Calculations on V_O-Ga_Hf in ordered Hf0.5Zr0.5O2 [Pc] (polar orthorhombic phase, Hf and Zr in alternate (001) planes, charge 0, spin 1/2, on the O site with 2 Hf and 1 Zr at a mean 2.11 Å, about C1 symmetry, nucleus: Ga with 5 O at 1.99 to 2.27 Å, part of the defect and with the most spin) with PBEsol on HSE06 geometries (remark: this charge is never the stable one) yield an e²qQ/h for ⁶⁹Ga of 12.7 MHz and a Voronoi spin population of the atom of 0.382 electrons.

With r²SCAN on HSE06 geometries, we obtain for the point defect Cd_Ga in β-Ga2O3 (charge +1, spin 1, on the Ga site with 6 O at a mean 2.00 Å, about Cs symmetry, nucleus: Ga with 4 O at 1.82 to 1.88 Å, 1.88 Å from the atom with the most spin, mean of 2 alike) an e²qQ/h for ⁶⁹Ga of 15.5 MHz and a Voronoi spin population of the atom of -0.003 electrons.